According to r2SCAN+rVV10, a freestanding HfO2 membrane with (100) faces and 6 cation layers, derived from the monoclinic P21/c polymorph (1 NH3 adsorbed on each surface per 27 Å² cell) (remark: not checked against measurements) has a surface excess stress parallel to the cell edge of length 5.18 Å (positive values indicate tension) of 0.70 N/m, a surface stress τ transverse to the 5.18 Å unit-cell edge (τ > 0 tensile) of -1.17 N/m and a shear surface stress abs(f12) (axis 1 along the 5.18 Å lattice vector) of 0.00 N/m.